DFT results

* monoclinic HfO2, sulfur dopant on an oxygen site, charge -1, spin 1/2, on the O site with 3 Hf at a mean 2.08 Å, about C1 symmetry, nucleus: S with 3 Hf at 2.37 to 2.52 Å and 2 O at 2.66 to 2.70 Å, part of the defect, 2.39 Å from the atom with the most spin: DD-PBE0 on HSE06 geometries C_Q(³³S) -6.98 MHz, N↑ − N↓ in the atom's Voronoi cell 0.014 electrons
* β-Si3N4 (P63/m), S on N's site, charge -2, spin 1/2, on the N site with 3 Si at a mean 1.74 Å, about C1 symmetry, nucleus: S with 2 Si at 2.21 to 2.22 Å, part of the defect, 2.21 Å from the atom with the most spin: HSE06 (remark: this charge is never the stable one) C_Q(³³S) 13.8 MHz, asymmetry parameter η 0.22, N↑ − N↓ in the atom's Voronoi cell 0.137 electrons, site-projected net spin of s character (PAW sphere) 0.003 electrons, atomic p spin population ρ_p (PAW sphere) 0.081 electrons, N_d↑ − N_d↓ in the atom's PAW sphere 0.004 electrons